According to DFT-r2SCAN, IrCu2Zn (I-4m2) has a mean Ir Bader volume of 18.3 Å³, a mean Cu Bader volume of 10.9 Å³ and a mean Zn Bader volume of 10.5 Å³.

According to DFT-r2SCAN, Cs₂K₂IrO₆ (C2/m, #12) has a mean Cs Bader volume of 33.7 Å³, a mean K Bader volume of 19.2 Å³, a mean Ir Bader volume of 9.9 Å³ and a mean O Bader volume of 16.1 Å³.

According to DFT-r2SCAN, Er₂O₂(CN₂) (P-3m1, #164) has a mean Er Bader volume of 13.0 Å³, a mean C Bader volume of 7.3 Å³, a mean O Bader volume of 13.0 Å³ and a mean N Bader volume of 17.3 Å³.

At the DFT-r2SCAN level, Sc2ZrSnN (P4/mmm) shows a mean Sc Bader volume of 11.6 Å³, a mean Zr Bader volume of 16.5 Å³, a mean Sn Bader volume of 35.6 Å³ and a mean N Bader volume of 13.7 Å³.

At the DFT-r2SCAN level, NaLiCu₂F₈ (I422, #97) shows a mean Na Bader volume of 7.6 Å³, a mean Li Bader volume of 3.6 Å³, a mean Cu Bader volume of 8.7 Å³ and a mean F Bader volume of 13.3 Å³.

According to DFT-r2SCAN, ordered Sr₃In₁.₅Al₀.₅ (P2₁/m, #11) has a mean Sr Bader volume of 24.2 Å³, a mean In Bader volume of 52.1 Å³ and a mean Al Bader volume of 55.2 Å³.

At the DFT-r2SCAN level, La₃Pt₂B₂N₃ (I4/mmm, #139) shows a mean La Bader volume of 19.7 Å³, a mean Pt Bader volume of 18.1 Å³, a mean B Bader volume of 5.2 Å³ and a mean N Bader volume of 15.9 Å³.

At the DFT-r2SCAN level, Hf₃ZrO (Cm, #8) shows a mean Hf Bader volume of 21.2 Å³, a mean Zr Bader volume of 19.6 Å³ and a mean O Bader volume of 9.8 Å³.

According to DFT-r2SCAN, Y3Ir9Sn3Si2 (P-62m) has a mean Y Bader volume of 13.3 Å³, a mean Ir Bader volume of 20.8 Å³, a mean Sn Bader volume of 15.4 Å³ and a mean Si Bader volume of 8.8 Å³.

At the r2SCAN+rVV10 level, TaAu₃Po₄ (P-43m, #215) shows a mean Ta Bader volume of 17.8 Å³, a mean Au Bader volume of 28.1 Å³ and a mean Po Bader volume of 37.3 Å³.

At the r2SCAN+rVV10 level, CsHg₂S₂Br (Pmmn, #59) shows a mean Cs Bader volume of 37.3 Å³, a mean Hg Bader volume of 25.5 Å³, a mean S Bader volume of 27.4 Å³ and a mean Br Bader volume of 41.2 Å³.

According to DFT-r2SCAN, Sn₃B₃O₇F (Pna2₁, #33) has a mean Sn Bader volume of 28.1 Å³, a mean B Bader volume of 1.5 Å³, a mean O Bader volume of 15.9 Å³ and a mean F Bader volume of 16.8 Å³.

According to r2SCAN+U, Cs₃Y₃PuO₈ (R-3m, #166) has a mean Cs Bader volume of 31.5 Å³, a mean Y Bader volume of 13.2 Å³, a mean Pu Bader volume of 16.5 Å³ and a mean O Bader volume of 17.1 Å³.

According to DFT-r2SCAN, BaSr₂LaPd (P4/mmm, #123) has a mean Ba Bader volume of 54.4 Å³, a mean Sr Bader volume of 29.2 Å³, a mean La Bader volume of 58.0 Å³ and a mean Pd Bader volume of 52.4 Å³.

At the r2SCAN+U level, FeScIn₂O₆ (R3, #146) shows a mean Fe Bader volume of 7.9 Å³, a mean Sc Bader volume of 8.4 Å³, a mean In Bader volume of 12.0 Å³ and a mean O Bader volume of 13.0 Å³.

At the DFT-r2SCAN level, Zn₂Sn (Imm2, #44) shows a mean Zn Bader volume of 16.0 Å³ and a mean Sn Bader volume of 26.5 Å³.

According to DFT-r2SCAN, CaAg₂Sn₃ (Immm, #71) has a mean Ca Bader volume of 14.8 Å³, a mean Ag Bader volume of 23.7 Å³ and a mean Sn Bader volume of 28.1 Å³.

According to DFT-r2SCAN, SrNbIr (P4/nmm, #129) has a mean Sr Bader volume of 22.2 Å³, a mean Nb Bader volume of 16.6 Å³ and a mean Ir Bader volume of 37.6 Å³.

According to DFT-r2SCAN, Li₄Pd₃PtO₈ (C2/m, #12) has a mean Li Bader volume of 3.2 Å³, a mean Pd Bader volume of 14.3 Å³, a mean Pt Bader volume of 12.3 Å³ and a mean O Bader volume of 12.0 Å³.

According to DFT-r2SCAN, FePd₄Pt₃ (Pmmn, #59) has a mean Fe Bader volume of 9.9 Å³, a mean Pd Bader volume of 14.9 Å³ and a mean Pt Bader volume of 16.4 Å³.

At the DFT-r2SCAN level, Rh2SiBi (Pmc21) shows a mean Rh Bader volume of 18.4 Å³, a mean Si Bader volume of 12.7 Å³ and a mean Bi Bader volume of 21.1 Å³.

At the DFT-r2SCAN level, Cr₂Zn₂Al₇ (C2/m, #12) shows a mean Cr Bader volume of 17.5 Å³, a mean Zn Bader volume of 19.3 Å³ and a mean Al Bader volume of 13.0 Å³.

According to DFT-r2SCAN, YPt₆Zn (P4/mmm, #123) has a mean Y Bader volume of 12.0 Å³, a mean Pt Bader volume of 17.7 Å³ and a mean Zn Bader volume of 9.9 Å³.

At the r2SCAN+rVV10 level, RhF₅ (rhodium pentafluoride) (C2/c, #15) shows a mean Rh Bader volume of 9.6 Å³ and a mean F Bader volume of 12.9 Å³.

According to DFT-r2SCAN, Ca₈Pt₂Sn (C2/m, #12) has a mean Ca Bader volume of 18.5 Å³, a mean Pt Bader volume of 59.7 Å³ and a mean Sn Bader volume of 67.8 Å³.

At the DFT-r2SCAN level, NbNi₄Zn₅ (P4/mmm, #123) shows a mean Nb Bader volume of 15.9 Å³, a mean Ni Bader volume of 12.2 Å³ and a mean Zn Bader volume of 11.9 Å³.

At the r2SCAN+U level, FeOF (iron oxyfluoride) (I4₁/a, #88) shows a mean Fe Bader volume of 7.8 Å³, a mean O Bader volume of 13.1 Å³ and a mean F Bader volume of 12.6 Å³.

According to DFT-r2SCAN, Y₂ScIn₂ (P4/mbm, #127) has a mean Y Bader volume of 19.2 Å³, a mean Sc Bader volume of 19.8 Å³ and a mean In Bader volume of 39.4 Å³.

According to DFT-r2SCAN, Pt₂AgB (Cmcm, #63) has a mean Pt Bader volume of 17.0 Å³, a mean Ag Bader volume of 15.6 Å³ and a mean B Bader volume of 5.9 Å³.

According to DFT-r2SCAN, Ti₂Rh₃Zn₂ (C2/m, #12) has a mean Ti Bader volume of 9.3 Å³, a mean Rh Bader volume of 18.6 Å³ and a mean Zn Bader volume of 13.3 Å³.

At the r2SCAN+U+rVV10 level, KCdCo₂Cl₈ (P-1, #2) shows a mean K Bader volume of 23.2 Å³, a mean Cd Bader volume of 15.7 Å³, a mean Co Bader volume of 12.1 Å³ and a mean Cl Bader volume of 29.5 Å³.

According to DFT-r2SCAN, Fe15Ni (Pm-3m) has a mean Fe Bader volume of 11.6 Å³ and a mean Ni Bader volume of 12.4 Å³.